Simulation summary

formula, space group, system, functional, frequency below which heat is carried in 100 nm grains (50%) [cm-1], frequency below which heat is carried in 100 nm grains (90%) [cm-1]
Ca4SrO5, C2/m, at 600 K, r²SCAN, 105, 299